DFT results

crystal & symmetry & system & functional & remark & result & experiment \\
\hline
GeBiSbTe4 & C2/m, No. 12 & nanosheet, 2 layers thick & LDA & - & direction-averaged hole mass m$_h$ (harmonic mean) 0.357 mₑ & - \\
keatite (silica) & P4$_3$2$_1$2, no. 96 & Al incorporated on the Si sublattice (Al$_\text{Si}$) (site 1 of 2), 1 in 12 & AM05 & - & theoretical maximum bandgap in the neighbourhood of the Fermi energy 5.677 eV; theoretical HOMO-LUMO energy gap ΔE$_{HL}$ 0.000 eV & undoped SiO2 (phase not stated): band gap 9.0 eV (indirect) \\
TiRhCoZn & F-43m & neutral Rh-on-Co antisite, 32-atom cell, from the pure elements & PET-OMat-S (machine-learned potential) & - & formation energy E$_f$ -0.9 eV & - \\
Cu2GaBS4 & C2 & - & HSE06 & - & V/N 17 Å³ per atom & - \\
Y$_3$Cu$_4$Zn$_2$ & C2/m, no. 12 & - & PBEsol & - & density of states within about 0.2 eV of the Fermi energy 0.655 states/eV per atom & - \\
Pb2CdSnTe4 & P4mm & (110) surface, 6.3 Å film & PBEsol & - & valence band maximum below the vacuum level 4.3 eV & - \\
RbK2Mn2F7 & I4/mmm, No. 139 & point defect Fe_Mn, 1 of 4 replaced & r2SCAN & not the ground state & substitution energy 1.6 eV & - \\
Zn$_{15}$CdS$_{10}$Te$_6$ & P3m1, no. 156 & far pair & MACE-MPA-0 (machine-learned potential) & - & pair binding energy (negative = bound) -0.029 eV & - \\
Nb$_5$S$_4$ & I4/m, no. 87 & Te incorporated on the S sublattice (Te$_\text{S}$), 1 in 12 & r2SCAN+SOC & - & density of states within about 0.4 eV of the Fermi energy 0.484 states/eV per atom & - \\
Mg2HgS3 & Fdd2 & (010) surface, 18.2 Å film & SCAN+rVV10 & - & CBM depth below vacuum 4.2 eV & - \\
CaMg$_2$S$_3$ & Immm, no. 71 & (010) surface, 13.5 Å film & SCAN+rVV10 & - & CBM depth below vacuum 1.8 eV & - \\
MgLa2GeO6 & R-3 & neutral O vacancy, 30-atom cell & WC & - & theoretical maximum bandgap in the neighbourhood of the Fermi energy 2.067 eV; theoretical HOMO-LUMO energy gap ΔE$_{HL}$ 2.067 eV & - \\